Calculated properties

## tetragonal SrCu2GaAl (space group P4/nmm, no. 129)
r²SCAN results
zz component of the Sr electric-field-gradient tensor in its principal axis system: 0.94 ×10²¹ V/m²
EFG asymmetry (Sr): 0.00
unsigned quadrupole coupling constant (QCC) of Sr: 6.91 MHz
highest zero-field quadrupole resonance frequency of the Sr nuclei: 1.15 MHz
zz component of the Ga electric-field-gradient tensor in its principal axis system: -3.73 ×10²¹ V/m²
EFG asymmetry (Ga): 0.00

## tetragonal Hf2TaRu5B2 (space group P4/mbm, no. 127)
r²SCAN results
zz component of the Hf electric-field-gradient tensor in its principal axis system: 6.65 ×10²¹ V/m²
EFG asymmetry (Hf): 0.93
unsigned quadrupole coupling constant (QCC) of Hf: 542 MHz
highest zero-field quadrupole resonance frequency of the Hf nuclei: 105 MHz
zz component of the Ta electric-field-gradient tensor in its principal axis system: -2.65 ×10²¹ V/m²
EFG asymmetry (Ta): 0.00

## hexagonal Y3Mg3Zn2Ga (space group P-62m, no. 189)
r²SCAN results
zz component of the Zn electric-field-gradient tensor in its principal axis system: -0.54 ×10²¹ V/m²
EFG asymmetry (Zn): 0.00
unsigned quadrupole coupling constant (QCC) of Zn: 1.59 MHz
highest zero-field quadrupole resonance frequency of the Zn nuclei: 0.476 MHz
zz component of the Ga electric-field-gradient tensor in its principal axis system: -2.77 ×10²¹ V/m²
EFG asymmetry (Ga): 0.00

## cubic Ba7Mg (space group Fm-3m, no. 225)
r²SCAN results
zz component of the Mg electric-field-gradient tensor in its principal axis system: 0.38 ×10²¹ V/m²
EFG asymmetry (Mg): 0.00
unsigned quadrupole coupling constant (QCC) of Mg: 1.83 MHz
highest zero-field quadrupole resonance frequency of the Mg nuclei: 0.548 MHz

## defect chalcopyrite ZnGa2S4 (space group I-4)
r²SCAN results
zz component of the Zn electric-field-gradient tensor in its principal axis system: 0.91 ×10²¹ V/m²
EFG asymmetry (Zn): 0.00
unsigned quadrupole coupling constant (QCC) of Zn: 2.67 MHz
highest zero-field quadrupole resonance frequency of the Zn nuclei: 0.802 MHz
zz component of the S electric-field-gradient tensor in its principal axis system: -9.99 ×10²¹ V/m²
EFG asymmetry (S): 0.50

## tetragonal Ru4AlSi3 (space group I4/mmm, no. 139)
r²SCAN results
zz component of the Ru electric-field-gradient tensor in its principal axis system: -1.10 ×10²¹ V/m²
EFG asymmetry (Ru): 0.51
unsigned quadrupole coupling constant (QCC) of Ru: 12.3 MHz
highest zero-field quadrupole resonance frequency of the Ru nuclei: 3.51 MHz
zz component of the Al electric-field-gradient tensor in its principal axis system: -0.13 ×10²¹ V/m²
EFG asymmetry (Al): 0.00

## hexagonal YAlSi (space group P-6m2, no. 187)
r²SCAN results
zz component of the Y electric-field-gradient tensor in its principal axis system: 0.85 ×10²¹ V/m²
EFG asymmetry (Y): 0.00
zz component of the Al electric-field-gradient tensor in its principal axis system: 0.18 ×10²¹ V/m²
EFG asymmetry (Al): 0.00
unsigned quadrupole coupling constant (QCC) of Al: 0.639 MHz
highest zero-field quadrupole resonance frequency of the Al nuclei: 0.192 MHz

## rhombohedral Ba2AlTaS6 (space group R-3m, no. 166)
r²SCAN results
zz component of the Ta electric-field-gradient tensor in its principal axis system: -2.61 ×10²¹ V/m²
EFG asymmetry (Ta): 0.00
unsigned quadrupole coupling constant (QCC) of Ta: 200 MHz
highest zero-field quadrupole resonance frequency of the Ta nuclei: 42.9 MHz

## monoclinic AgTiWO6 (space group C2/c, no. 15)
r²SCAN results
zz component of the Ag electric-field-gradient tensor in its principal axis system: -10.9 ×10²¹ V/m²
EFG asymmetry (Ag): 0.36
zz component of the Ti electric-field-gradient tensor in its principal axis system: 2.11 ×10²¹ V/m²
EFG asymmetry (Ti): 0.35
unsigned quadrupole coupling constant (QCC) of Ti: 12.6 MHz
highest zero-field quadrupole resonance frequency of the Ti nuclei: 2.67 MHz

## rhombohedral CsK2LaCl6 (space group R3, no. 146)
r²SCAN+rVV10 results
zz component of the Cs electric-field-gradient tensor in its principal axis system: 5.07 ×10²¹ V/m²
EFG asymmetry (Cs): 0.00
unsigned quadrupole coupling constant (QCC) of Cs: 0.420 MHz
highest zero-field quadrupole resonance frequency of the Cs nuclei: 0.090 MHz
zz component of the La electric-field-gradient tensor in its principal axis system: 0.21 ×10²¹ V/m²
EFG asymmetry (La): 0.00

## tetragonal Y2Ru4Ge3P (space group P4mm, no. 99)
r²SCAN results
zz component of the P electric-field-gradient tensor in its principal axis system: 3.02 ×10²¹ V/m²
EFG asymmetry (P): 0.00

## La4SiBiTe2 (space group P2/m)
r²SCAN+rVV10 results
zz component of the Si electric-field-gradient tensor in its principal axis system: 0.39 ×10²¹ V/m²
EFG asymmetry (Si): 0.11
zz component of the Bi electric-field-gradient tensor in its principal axis system: 4.87 ×10²¹ V/m²
EFG asymmetry (Bi): 0.63
unsigned quadrupole coupling constant (QCC) of Bi: 49.6 MHz
highest zero-field quadrupole resonance frequency of the Bi nuclei: 8.01 MHz

## orthorhombic Y2AlTe (space group Cmcm, no. 63)
r²SCAN+rVV10 results
zz component of the Al electric-field-gradient tensor in its principal axis system: 0.82 ×10²¹ V/m²
EFG asymmetry (Al): 0.90
unsigned quadrupole coupling constant (QCC) of Al: 2.91 MHz
highest zero-field quadrupole resonance frequency of the Al nuclei: 0.782 MHz
zz component of the Te electric-field-gradient tensor in its principal axis system: 2.30 ×10²¹ V/m²
EFG asymmetry (Te): 0.71

## monoclinic Sr2Ir2Zn3 (space group C2/m, no. 12)
r²SCAN results
zz component of the Sr electric-field-gradient tensor in its principal axis system: -10.3 ×10²¹ V/m²
EFG asymmetry (Sr): 0.71
unsigned quadrupole coupling constant (QCC) of Sr: 75.7 MHz
highest zero-field quadrupole resonance frequency of the Sr nuclei: 12.1 MHz

## cubic PdCu4Sb (space group F-43m, no. 216)
r²SCAN results
zz component of the Pd electric-field-gradient tensor in its principal axis system: 0.00 ×10²¹ V/m²
zz component of the Cu electric-field-gradient tensor in its principal axis system: -5.14 ×10²¹ V/m²
EFG asymmetry (Cu): 0.00
unsigned quadrupole coupling constant (QCC) of Cu: 27.3 MHz
highest zero-field quadrupole resonance frequency of the Cu nuclei: 13.7 MHz
zz component of the Sb electric-field-gradient tensor in its principal axis system: 0.00 ×10²¹ V/m²

## monoclinic K2CdHfTe4 (space group P2/m, no. 10)
r²SCAN+rVV10 results
zz component of the Cd electric-field-gradient tensor in its principal axis system: 8.45 ×10²¹ V/m²
EFG asymmetry (Cd): 0.03
zz component of the Hf electric-field-gradient tensor in its principal axis system: -6.04 ×10²¹ V/m²
EFG asymmetry (Hf): 0.38
unsigned quadrupole coupling constant (QCC) of Hf: 492 MHz
highest zero-field quadrupole resonance frequency of the Hf nuclei: 104 MHz